Computed values

tetragonal ZrTiZnAl (P4mm) by r2SCAN meta-GGA -> energy width ΔE of the hyperbolic window 0.00 eV, mean interband ε″ (800–2500 nm) 40
orthorhombic ThRh (Cmcm) by r2SCAN meta-GGA -> stiffness matrix element C<sub>11</sub> 198 GPa, stiffness matrix element C<sub>12</sub> 77.9 GPa, stiffness matrix element C<sub>13</sub> 129 GPa, stiffness matrix element C<sub>22</sub> 130 GPa, stiffness matrix element C<sub>23</sub> 99.4 GPa, stiffness matrix element C<sub>33</sub> 174 GPa
monoclinic Pt<sub>3</sub>Bi<sub>4</sub> (C2/m) by r2SCAN+rVV10 -> optical reflectivity R at 450 nm 58 %, optical reflectivity R at 550 nm 65 %, optical reflectivity R at 633 nm 68 %, optical reflectivity R at 650 nm 69 %
monoclinic KV<sub>2</sub>(PO<sub>4</sub>)<sub>3</sub> (Cc) by r2SCAN+U -> electron DOS mass m<sub>de</sub> 5.1 m0, 300 K effective density of conduction-band states N<sub>C</sub> 2.9e+20 per cm³, spacing of the two lowest conduction bands in the spin channel of the CBM 0.00 eV, exchange splitting between the conduction band minima of the two spin channels 0.86 eV, m<sub>h</sub> 16 m0, hole density-of-states effective mass 8.9 m0
tetragonal Fr<sub>2</sub>RbH<sub>3</sub> (I4/mmm) by r2SCAN+rVV10 -> V/N 30.7 Å^3/atom
monoclinic Sr<sub>3</sub>Ga<sub>2</sub>Al<sub>4</sub> (C2/m) by r2SCAN meta-GGA -> ε<sub>2</sub>^inter(3 eV) 14, ε<sub>2</sub>^inter(5 eV) 4.1
hexagonal Sc<sub>3</sub>Ru<sub>3</sub>Sn<sub>2</sub>Si (P-62m) by r2SCAN meta-GGA -> V/N 17.5 Å^3/atom
rhombohedral InSnSbSe (R3m) by r2SCAN+rVV10 -> λ at the reflectance dip 410 nm, dip reflectance 45 %